rev-vdW-DF2//r2SCAN+rVV10 predicts that the reaction Ru(tmm)(CO)3 → Ru(tmm)(CO)2* + CO (Ru(tmm)(CO)3 = tricarbonyl(trimethylenemethane)ruthenium) on a-SiO2 (4.1 Si-CH3/nm²) (1.45 nm² of surface per supercell) (remark: r2SCAN+rVV10 missed its lab check on barriers; may include the release of crowding strain; one patch of a glass that a learned potential made; the saddle may be that of another motion; the slab may have a lower form) has an activation barrier relative to the adsorbed state of 1.85 eV and a transition-state level, with the zero of energy at the separated reactants of 1.37 eV.

HSE06-D3(BJ)//r2SCAN+rVV10 gives the etch step F2(g) → F (on a further Si and a further Si) + F (on a further Si), with the surface's Si-Si parted (the first reaction of F2 near the Si-O back bond of (*O)2(*SiF)SiF; O inserted in two of its back bonds) on Si(100)-(2×1), with one F on each dimer atom (1.18 nm² cell) (remark: r2SCAN+rVV10 missed its lab check on barriers; another bond may react more easily; the saddle may be that of another motion) an E_a (from the adsorbed state) of 0.04 eV, a transition-state energy minus the sum of the isolated reactant energies of -0.01 eV, an activation energy of the reverse reaction of 5.66 eV and an overall barrier height (largest energy of any state relative to any preceding state) of 0.04 eV.